First-principles data

Formula, System, Functional, Remark, Result
interstitial C at the coincidence interface of NiAl(110) with two sheets of graphene, "one solute atom per 1.04 nm², matched at 9:20 surface cells, rotated by 30°, graphene strained by 0.8% and -1.2%", RPBE+D4, "not checked against measurements; an idealized interface, with no sites tried inside the graphene", "E_seg,min (bulk interstitial reference in NiAl, negative = bound) -1.92 eV"
V_N defect in the interface region of Al2O3 on GaN(0001), "0.9 Å into GaN from interface 2, N-polarity (000-1) face of GaN touching Al2O3, 1 bonds to Al and 3 to Ga", HSE06, one site in one model; shallow levels aren't counted, stable charge state at the VBM of GaN 3 e; stable defect charge state at E_F = E_C of GaN 1 e